Calculated properties

Formula, Space group, Case, Theory, Remark, Result, lab value
SiSb4Te7, P-3m1, "Bi substituting for Si, 1 in 4", rVV10, -, calculated electronic gap between occupied and empty levels 0.000 eV, -
laitakarite (Bi4Se3), -, "Ag incorporated on the Bi sublattice (3-fold site), 1 in every 16 substituted", r2SCAN+D3(BJ), -, lattice parameter a 4.211 Å; c-axis length 40.93 Å; ⟨d⟩ from the doped site to its 3 NNs 2.929 Å; relative change in volume per atom -2.165 %, -
monoclinic Ba2MnO3, C2/c, -, MACE-MPA-0 (machine-learned potential), not the ground state, shear modulus (VRH average) 29.62 GPa; Young's modulus E in the Hill approximation 76.43 GPa; Poisson's ratio (Voigt–Reuss–Hill average) 0.290, -
tetragonal Sr2FeAlO6, P4/mmm, -, r2SCAN meta-GGA, doubtful, density of states within about 0.4 eV of the Fermi energy 0.277 states/eV per atom; spin polarization ratio near the Fermi energy -35.22 %, -
orthorhombic W3VS6Se2, Imm2, "neutral antisite S on the Se sublattice, relative to the pure elements, supercell of 24 atoms", r2SCAN meta-GGA, doubtful: it includes the strain energy of another functional's geometry, defect formation enthalpy ΔHf -0.53 eV, -
delta-Cr, -, "Si at a substitutional site (14-fold site), 1 in every 32 substituted", r2SCAN meta-GGA, -, density of states within about 0.4 eV of the Fermi energy 0.730 states/eV per atom, -
CsCl-type NiAl, -, "Sn incorporated on the Ni sublattice, 1 in every 16 substituted", DFT (PBEsol), -, energy of substitution 3.48 eV, -
orthorhombic TaNbCu2Al2, Amm2, "neutral Cu vacancy (site 3 of 3), relative to the pure elements, supercell of 36 atoms", r2SCAN+SOC, doubtful: it includes the strain energy of another functional's geometry, defect formation enthalpy ΔHf 1.95 eV, -
rhombohedral HgZn2S3 (11-20) surface, R3m, film 7.8 angstroms in thickness, WC, -, E_vac − E_CBM 4.04 eV, -
shandite-type Rh3Pb2S2, -, "In incorporated on the Pb sublattice (6-fold site), 1 in every 8 substituted", r2SCAN meta-GGA, -, lattice parameter a 5.732 Å; c-axis length 13.92 Å; ⟨d⟩ from the doped site to its 6 NNs 2.810 Å; relative change in volume per atom -0.771 %, -
orthorhombic ZnSe (100) surface, Pmmn, film 6.0 angstroms in thickness, HSE06 hybrid DFT, -, calculated smallest valence-to-conduction band gap at the same k-point 2.889 eV, "bulk ZnSe (zincblende, F-43m): band gap 2.82 eV (0 K)"
orthorhombic CdSnHg2Se4 (010) surface, Pmn2_1, film 15.0 angstroms in thickness, N12, -, ionization potential (IP) 4.40 eV, -
rhombohedral TiTa2Ru4Al (11-20) surface, R-3m, film 8.7 angstroms in thickness, r2SCAN+SOC, -, calculated band gap 0.00 eV, -
Hf3Se4, C2/m, -, r2SCAN meta-GGA, -, mean atomic volume 21.9 Å3/atom, -
rhombohedral NaInSe2 (11-20) surface, R-3m, film 6.0 angstroms in thickness, DFT (PBEsol), -, E_vac − E_CBM 3.75 eV, -
As2Te3, -, "Cl substituting for Te (3-fold site) in a sheet, 8.33% Cl", DFT-LDA, doubtful, vacuum work function 4.71 eV, -